Simulation summary

At the DFT (PBEsol) level, the (100) face of SnMg2SrSi (I4mm, #107) (film 9.2 angstroms in thickness) shows a surface energy of 0.86 J/m². According to r2SCAN meta-GGA, the (001) face of Y2Mg (Cmcm, #63) (film 5.4 angstroms in thickness) has a work function of 3.27 eV. According to optB88-vdW, B2 RuTi (Pm-3m, #221) has a density of states within about 0.4 eV of the Fermi level of 0.325 states/eV per atom. At the GAM level, an Ir-for-Co substitution in Ga3NiCo2 (P4/mmm, #123) (1 out of 8) (remark: doubtful: it includes the strain energy of another functional's geometry) shows a substitution energy of -0.35 eV. According to HSE06 hybrid DFT, the (101) surface of Ti3MoCo2 (P4/mmm) (11.4 Å film) has a density of states within about 0.2 eV of the Fermi level of 0.545 states/eV per atom. At the DFT-LDA level, La8As3PSe4 (R-3m, #166) shows a density of states within about 0.4 eV of the Fermi level of 0.452 states/eV per atom. According to HSE06 hybrid DFT, the (100) face of Al3Ag7 (P-1, #2) (film 7.8 angstroms in thickness) has a calculated band gap of 0.00 eV. According to MACE-MPA-0 (machine-learned potential), a Hf-for-La substitution in La2BaO4 (Fd-3m, #227) (1 out of 8) has a substitution energy of -0.45 eV. At the HSE06 hybrid DFT level, the (100) surface of SrNbO3 (Pnma) (5.7 Å film) shows a calculated band gap of 0.00 eV. At the HSE06 hybrid DFT level, BaAsP2 (P-1, #2) shows a density of 4.417 g/cm³, a mean distance to the nearest neighbour of 2.469 Å, a lattice constant a of 4.847 Å, a lattice constant b of 7.056 Å, a lattice constant c of 7.097 Å and a mean distance from P to its 2 nearest neighbours of 2.216 Å. According to WC, Cl substituting for O (next to 1 Hf and 2 Nb) in HfNb2VO8 (Cmmm) (1 in 16) has a density of states within about 0.4 eV of the Fermi level of 0.310 states/eV per atom, a spin polarisation near the Fermi level of 91.67 %, a net spin moment of the cell of 5 μB and a largest spin moment on one atom of 2.047 μB. At the optB88-vdW level, MnCaSrO4 (I4mm, #107) shows a largest spin moment on one atom of 2.407 μB.